DFT results

trigonal GeBi4Te7 in P-3m1, #164, Nb incorporated on the Bi sublattice (site 2 of 2), 1 out of 12
functional: DFT (r2SCAN)
remark: doubtful: it includes the strain energy of another functional's geometry
substitution energy: 0.22 eV

chalcopyrite copper indium diselenide in I-42d, #122, Sb incorporated on the In sublattice, 1 out of 8
functional: DFT (r2SCAN)
substitution energy: 2.09 eV

Cu3AsS4 in I-42m, Se substituting for Cu (site 1 of 2), 1 in 12
functional: r²SCAN+D4
substitution energy: 2.43 eV

tetragonal HgAt2 in P4_2/nmc, #137, Cu incorporated on the Hg sublattice, 1 out of 8
functional: r²SCAN+D4
substitution energy: 0.96 eV

orthorhombic SrSnO3 in Pnma, Ca substituting for Sr, 1 in 8
functional: r²SCAN+D3(BJ)
remark: doubtful: it includes the strain energy of another functional's geometry
substitution energy: 0.14 eV

Pb4SnS4Se in C2, Sb substituting for Sn, 1 in 5
functional: optB88-vdW
remark: doubtful: the cells may differ in a second way, such as a distortion that only some of them made, so their differences needn't come from the stated change
substitution energy: 1.10 eV

trigonal Al3PSb2 in P3m1, #156, Ge incorporated on the P sublattice (site 2 of 2), 1 out of 8
functional: r²SCAN+D3(BJ)-ATM+SOC
substitution energy: 1.50 eV

monoclinic Zr2CuLaN4 in P2_1/m, #11, Zn incorporated on the Cu sublattice, 1 out of 4
functional: hybrid DFT (HSE06)
remark: doubtful: it includes the strain energy of another functional's geometry
substitution energy: -0.21 eV